Q: What does TASK give for an interface-adjacent As vacancy in the Al2O3/In0.5Ga0.5As(001) heterostructure with a cation-terminated In0.5Ga0.5As surface (IF 1, upper cation-terminated (001) In0.5Ga0.5As face against Al2O3, depth 4.9 Å in In0.5Ga0.5As, NN: 2 Ga, 2 In) (remark: one site in one model; one charge is only metastable; includes a wider rearrangement of the stack; not converged with the cell's size; the same calculation in HSE06 missed its lab check)?
A: The defect transition level (+3/+1) above EV of In0.5Ga0.5As is -0.61 eV and the defect transition level (+2/+1) above EV of In0.5Ga0.5As is -0.85 eV.